Calculated properties

RbIn2TlSe4 in P-6m2 by rMS-RPBEl -> average volume per atom 29.0 Å³/atom
rhombohedral RaPtCl6 in R-3m, rhombohedral, -0.75% biaxial strain in the (0001) plane by DFT-r2SCAN -> average volume per atom 26.5 Å³/atom
In4BAs3Sb2 in R3m, +0.5% biaxial strain in the (11-20) plane by DFT-r2SCAN -> average volume per atom 27.9 Å³/atom
rhombohedral Ta2V3W in R-3m, rhombohedral, +2% biaxial strain in the (11-20) plane by r2SCAN+D3(BJ)-ATM -> average volume per atom 15.7 Å³/atom
monoclinic Ni2AgS4 in P2/m, monoclinic by DFT-PBEsol -> average volume per atom 16.5 Å³/atom
orthorhombic CoPd3 in Cmmm, orthorhombic by DFT-PBEsol -> average volume per atom 13.7 Å³/atom
monoclinic SnGe6S2Se5 in C2/m, monoclinic by PET-MAD-S 1.6 (machine-learned potential) -> average volume per atom 23.0 Å³/atom
monoclinic Mg2ZrGeN4 in P2/m, monoclinic by PET-OMat-S (machine-learned potential) -> average volume per atom 10.8 Å³/atom